Calculated properties

Calculations on the (101) surface of PaZrCo (P4/mbm) (no spin) with r²SCAN yield a surface energy σ of 1.69 J m⁻².
With r²SCAN, we obtain for a (10-10)-oriented surface of Co3GaSn2 (P6/mmm, hexagonal) a surface energy σ of 1.16 J m⁻².
With r²SCAN, we obtain for the (100) surface of Sc5Ir4Si10 (P4/mbm) a surface energy σ of 1.78 J m⁻².
Calculations on the (102) surface of Ag2BeGeSe4 (I-4) with r²SCAN+rVV10 yield a surface energy σ of 0.57 J m⁻².
Calculations on the (31-1) surface of Sr2MnSn2O8 (C2/m) with r²SCAN+rVV10 yield a surface energy σ of 1.02 J m⁻².
With r²SCAN, we obtain for a (001)-oriented surface of KSrBi2 (P4/mmm, tetragonal) a surface energy σ of 0.29 J m⁻².
With r²SCAN+rVV10, we obtain for the (001) surface of La3Pt4In7 (C2/m) a surface energy σ of 1.15 J m⁻².
Calculations on a (103)-oriented surface of ThCr2Si2-type SrPd2Sb2 with r²SCAN+rVV10 yield a surface energy σ of 0.71 J m⁻².
With r²SCAN, we obtain for the (11-20) surface of NbAl2 (P63/mmc) a surface energy σ of 1.49 J m⁻².
With r²SCAN, we obtain for a (112)-oriented surface of In2SnTe (P-4m2, tetragonal) a surface energy σ of 0.37 J m⁻².
With r²SCAN, we obtain for a (010)-oriented surface of Sc2ZrCo (Cmcm, orthorhombic) (non-spin-polarized) a surface energy σ of 1.26 J m⁻².
Calculations on a (100)-oriented surface of Nb2N3 (Pnma, orthorhombic) with r²SCAN yield a surface energy σ of 1.54 J m⁻².